Q: What does r²SCAN+rVV10 give for the TmMg(100) (Pm-3m)/In₂Se₃(10-10) (P6₁) interface (remark: this method failed a lab check: work of separation)?
A: The work of separation is 3.33 J/m^2.

Task: estimate the r²SCAN+rVV10 result for the Ni₃P(110) (I-4)/Mg(0001) (P6₃/mmc) interface.
Answer: work of separation 2.23 J/m^2, minimum interfacial distance 2.44 Å and Φ(film) − Φ(substrate) 1.01 eV

Task: estimate the r²SCAN+rVV10 result for the LiBr(100) (Fm-3m)/CdS(100) (F-43m) interface.
Answer: work of separation 0.341 J/m^2, minimum interfacial distance 2.52 Å and interface dipole 0.199 eV

Q: What does r²SCAN+rVV10 give for the PtTe₂(0001) (P-3m1)/BaZnO₂(10-10) (P3₁21) interface (remark: this method failed a lab check: work of separation)?
A: The work of separation is 0.517 J/m^2.

Q: What does r²SCAN+rVV10 give for the Y₂SiO₅(10-1) (C2/c)/CuI(10-10) (P6₃mc) interface?
A: The work of separation is 0.492 J/m^2, the minimum interfacial distance is 1.97 Å and the interface dipole is -0.706 eV.

Task: estimate the r²SCAN+rVV10 result for the Pt(100) (Fm-3m)/KZnF₃(100) (Pm-3m) interface (remark: this method failed a lab check: work of separation).
Answer: work of separation 0.906 J/m^2

Q: What does r²SCAN+rVV10 give for the ZrSe₂(0001) (P-3m1)/ZnO(0001)B (P6₃mc) interface, lattice match 2?
A: The work of separation is 0.637 J/m^2 and the minimum interfacial distance is 2.37 Å.

Task: estimate the r²SCAN+rVV10 result for the CrB(010) (Cmcm)/Ba₂PbO₄(001) (I4/mmm) interface (remark: this method failed a lab check: work of separation).
Answer: work of separation 2.00 J/m^2